Calculated properties

VPtSSe3 [P3m1] / PBE+D3(BJ) / formation energy per atom -0.5 eV per atom
Pb2BiVO6 [P4/mmm], at 3 GPa / HSE06 (remark: not the ground state) / magnetic moment 0.1 Bohr magnetons per atom
Al₃GaN₄ [Pm], (010) in-plane biaxial strain of -1% / PBEsol / longest N bond length in the first coordination shell 1.947 Å / strain along the (010) plane normal 0.675 %
Al₄YN₅ [Immm] / MACE-MPA-0+D3(BJ) (machine-learned potential) / lowest Γ-point phonon frequency excluding acoustic modes (imaginary reported as negative) -236.6 cm⁻¹
Mo₂SSe₃ [P3̄m1], (0001) in-plane biaxial strain of -0.8% / HSE06@PBE / computed smallest valence-to-conduction band gap at the same k-point 2.017 eV
PbNiBiO₅ [C2/m] / r²SCAN / magnetic moment 0.3 Bohr magnetons per atom
TaVSn2S6TeSe [P3m1], +2.4% biaxial strain in the (0001) plane / r²SCAN / magnetic moment 0.2 Bohr magnetons per atom
Pt4Pd [R-3m], +0.8% biaxial strain in the (0001) plane / rev-vdW-DF2 / average DOS within approximately ±0.2 eV of the Fermi level 1.888 states/eV per atom
Al₈LaBa [Cmmm] / PET-OMAD-S (machine-learned potential) / compression modulus 57 GPa
scrutinyite-type tin dioxide / PBE / formation energy per atom -1.6 eV per atom [lab value: SnO2 (tetragonal, P42/mnm): formation enthalpy -580.7 kJ/mol (298 K)]
InMg₄Sb [R3̄m] / PBE+D3(BJ) (remark: doubtful: it includes the strain energy of another functional's geometry) / formation energy per atom -0.1 eV per atom
GeSi₂N₄ [P2₁/m], (100) in-plane biaxial strain of +1% / PET-OMat-S (machine-learned potential) / strain energy 2.870 meV atom⁻¹ / half-trace of the in-plane stress tensor (compression negative) 4.074 GPa